Simulation summary

| Crystal | Case | Theory | Force pulling the SiF fragment back toward the surface at 103.3 fs [eV/Å] | Force pulling the SiF fragment back toward the surface at 131.8 fs [eV/Å] |
|---|---|---|---|---|
| (2×1)-reconstructed Si(100) surface with one H per dimer atom, of which 0.8 per nm² are then replaced with F | recoil ejection of SiF from the surface, kick along the outward normal to the group SiF as a whole, which has 3 Si-Si bonds to the surface and whose Si lies 1.51 Å below the highest atom, 1.18 nm² cell at 0 K, one trajectory after a recoil of 8.685 eV | r2SCAN molecular dynamics | 0.92 | 0.49 |